Crystal & Symmetry & Case & Theory & Energy difference ΔE with respect to the unstrained lattice [meV per atom] & Direction-averaged in-plane stress σip (positive for tension) [GPa] \\
\hline
Ag2AlBS4 & I-4, tetragonal & (001) in-plane biaxial strain of +1.5%, no out-of-plane cell relaxation & MACE-MPA-0 (machine-learned potential) & 4.231 & 2.288 \\